First-principles data

[r2SCAN with semicore states] InGaZnO4 (amorphous, low density, 5.24 g/cm³), O atom (bonded to 1 Ga and 2 Zn at 1.80 to 1.95 Å), pristine structure from quench run 3 (remark: such values missed their lab check; a learned potential made the glass; the sign means little, as η is near 1): ¹⁷O quadrupole coupling constant (C_Q) = -3.61 MHz
[HSE06 on r2SCAN geometries] a-Ga-Zn-O (cation ratio Ga:Zn = 5:1), O atom (bonded to 3 Ga at 1.85 to 1.90 Å), pristine structure from quench run 1 (remark: such values missed their lab check; a learned potential made the glass): ¹⁷O quadrupole coupling constant (C_Q) = 6.53 MHz